First-principles data

r²SCAN run on Ba5PbBi2 in Cmcm finished: elongation ratio of the Wulff shape = 1.03, flatness of the Wulff construction = 1.252, percentage area of the main crystallographic form in the equilibrium habit = 24 %, area-averaged γ of the equilibrium crystal shape (ECS) = 0.47 J/m^2, 5 nm particle formation energy = -0.838 eV/atom, sphericity Ψ of the equilibrium particle shape = 0.96
r²SCAN run on α-Ga2O3 in R-3c (remark: with most of the surface rearranged) finished: elongation ratio of the Wulff shape = 1, flatness of the Wulff construction = 1.147, percentage area of the main crystallographic form in the equilibrium habit = 57 %, area-averaged γ of the equilibrium crystal shape (ECS) = 1.43 J/m^2, 5 nm particle formation energy = -1.959 eV/atom, sphericity Ψ of the equilibrium particle shape = 0.94
r²SCAN run on ThZn3Ga in I4mm finished: elongation ratio of the Wulff shape = 1, flatness of the Wulff construction = 1.05, area-averaged γ of the equilibrium crystal shape (ECS) = 1.395 J/m^2, 5 nm particle formation energy = -0.242 eV/atom, sphericity Ψ of the equilibrium particle shape = 0.95
r²SCAN run on rock-salt ScS in Fm-3m finished: elongation ratio of the Wulff shape = 1, flatness of the Wulff construction = 1, percentage area of the main crystallographic form in the equilibrium habit = 100 %, area-averaged γ of the equilibrium crystal shape (ECS) = 0.588 J/m^2, 5 nm particle formation energy = -2.011 eV/atom
r²SCAN run on hexagonal NbSi2 finished: elongation ratio of the Wulff shape = 1.09, flatness of the Wulff construction = 1, area-averaged γ of the equilibrium crystal shape (ECS) = 2.007 J/m^2, 5 nm particle formation energy = -0.302 eV/atom, sphericity Ψ of the equilibrium particle shape = 0.95
r²SCAN run on alumotantite (AlTaO4) finished: elongation ratio of the Wulff shape = 1.07, flatness of the Wulff construction = 1.02, percentage area of the main crystallographic form in the equilibrium habit = 28 %, area-averaged γ of the equilibrium crystal shape (ECS) = 1.448 J/m^2, 5 nm particle formation energy = -3.103 eV/atom, sphericity Ψ of the equilibrium particle shape = 0.93
r²SCAN run on SrO2 in I4/mmm finished: elongation ratio of the Wulff shape = 1, flatness of the Wulff construction = 1.96, percentage area of the main crystallographic form in the equilibrium habit = 51 %, area-averaged γ of the equilibrium crystal shape (ECS) = 0.47 J/m^2, 5 nm particle formation energy = -2.023 eV/atom, sphericity Ψ of the equilibrium particle shape = 0.76
r2SCAN+D4 run on Ta2Mo2O11 in R-3m finished: elongation ratio of the Wulff shape = 1, flatness of the Wulff construction = 3.57, percentage area of the main crystallographic form in the equilibrium habit = 59 %, area-averaged γ of the equilibrium crystal shape (ECS) = 0.47 J/m^2, 5 nm particle formation energy = -2.505 eV/atom, sphericity Ψ of the equilibrium particle shape = 0.71